First-principles data

Formula & Symmetry & System & Method & Remark & Result & measured \\
\hline
Pb$_{2}$LaNbO$_{6}$ & Pmm2 & [001] axis strained uniaxially by -1% & DFT (PBEsol) & doubtful & harmonic mean of the directional hole effective masses 0.944 mₑ & - \\
AlSb & - & biaxially strained by +1% in the (001) plane & PW91 & - & harmonic mean of the directional hole effective masses 0.164 mₑ & unstrained AlSb (F-43m): hole mass = 0.39 m_e \\
PbZnI$_{4}$ & P3m1 & - & DFT (PBEsol) & - & harmonic mean of the directional hole effective masses 0.777 mₑ & - \\
Al$_{4}$Se$_{3}$S & P3m1 & - & r2SCAN+D3(BJ) & - & harmonic mean of the directional hole effective masses 0.552 mₑ & - \\
GeS & - & 2D sheet & WC & - & harmonic mean of the directional hole effective masses 0.177 mₑ & - \\
CdB$_{2}$ZrO$_{6}$ & R$\bar{3}$ & - & DFT (PBE) & - & harmonic mean of the directional hole effective masses 1.221 mₑ & - \\
Al2AsSb & Pmn21 & - & DFT (LDA) & - & harmonic mean of the directional hole effective masses 0.336 mₑ; polycrystalline shear modulus in the Voigt-Reuss-Hill approximation 36.94 GPa; Hill Young's modulus E$_{H}$ 92.97 GPa; Hill-averaged Poisson ratio 0.258; Vickers hardness H$_{V}$ from an empirical formula 5.578 GPa & - \\
GaAl$_{3}$PAs$_{3}$ & Cm & - & SCAN & - & harmonic mean of the directional hole effective masses 0.240 mₑ & - \\
Na$_{2}$S & P6$_{3}$/mmc & P = 2 GPa & DFT (PBE) & - & harmonic mean of the directional hole effective masses 0.564 mₑ & - \\
β-NaHSO$_{4}$ & - & - & DFT (r2SCAN) & doubtful & harmonic mean of the directional hole effective masses 8.258 mₑ & - \\
SnF2Br2 & Cmmm & +2.4% biaxial strain in the (010) plane & r2SCAN+D3(BJ) & doubtful & harmonic mean of the directional hole effective masses 4.151 mₑ; E$_{strained}$ − E$_{unstrained}$ 11.55 meV/atom & - \\
Mo4SSe4Te3 & Pm & - & DFT (LDA) & - & harmonic mean of the directional hole effective masses 1.124 mₑ & - \\
BaCdAsF & P4/nmm & [001] axis strained uniaxially by +3% & DFT (LDA) & - & harmonic mean of the directional hole effective masses 0.321 mₑ & - \\
Li$_{2}$TaVO$_{6}$ & R$\bar{3}$ & constrained to the Li$_{2}$TaPO$_{6}$ lattice & DFT (r2SCAN) & - & harmonic mean of the directional hole effective masses 0.625 mₑ & - \\
AlB$_{3}$N$_{4}$ & R3m & P = 3 GPa & GFN1-xTB (tight binding) & doubtful & harmonic mean of the directional hole effective masses 2.256 mₑ & - \\
GaSc$_{4}$N$_{5}$ & R3m & - & DFT (PBE) & doubtful & harmonic mean of the directional hole effective masses 2.226 mₑ & - \\
Ca2TiPbO6 & Amm2 & - & DFT (r2SCAN) & doubtful & harmonic mean of the directional hole effective masses 0.962 mₑ & - \\
Pb$_{2}$CaI$_{6}$ & P3m1 & biaxially strained by +1.5% in the (0001) plane & r2SCAN+D3(BJ) & - & harmonic mean of the directional hole effective masses 0.888 mₑ & - \\
Sn$_{3}$Ge$_{2}$SiN$_{8}$ & Pm & [100] axis strained uniaxially by -0.75% & DFT (PBE) & doubtful & harmonic mean of the directional hole effective masses 1.673 mₑ & - \\
SnSiC$_{2}$ & P3m1 & - & DFT (PBEsol) & - & harmonic mean of the directional hole effective masses 0.469 mₑ; polycrystalline shear modulus in the Voigt-Reuss-Hill approximation 116.3 GPa; Hill Young's modulus E$_{H}$ 283.9 GPa; elastic stiffness constant C$_{11}$ 334.2 GPa; elastic stiffness constant C$_{12}$ 95.17 GPa & - \\
rhombohedral FeF$_{3}$ & R$\bar{3}$c & - & DFT (PBE) & not the ground state; doubtful: the gap is so narrow that the bands may be inverted & harmonic mean of the directional hole effective masses 1.363 mₑ & - \\
Y$_{2}$GeSiO$_{7}$ & Cm & biaxially strained by -0.5% in the (010) plane & DFT (r2SCAN) & - & harmonic mean of the directional hole effective masses 3.106 mₑ & - \\
Al$_{5}$P$_{2}$As$_{3}$ & R3m & biaxially strained by +1% in the (0001) plane & PBE+D3(BJ) & - & harmonic mean of the directional hole effective masses 0.285 mₑ; E$_{strained}$ − E$_{unstrained}$ 2.333 meV/atom; mean biaxial stress (tension positive) 1.689 GPa & - \\
Sc2GaN3 & P-3m1 & - & DFT (PBE) & - & harmonic mean of the directional hole effective masses 0.705 mₑ & - \\